PBEsol predicts that CdHfN2 (R-3m) (+0.8% biaxial strain in the (0001) plane) (remark: doubtful: two programs disagree under PBEsol) has a static k value of 73.7.
evGW@r2SCAN gives RbC2N2Br (C2/m) (-2.25% biaxial strain in the (001) plane, other dimensions held) a calculated direct band gap of 9.331 eV.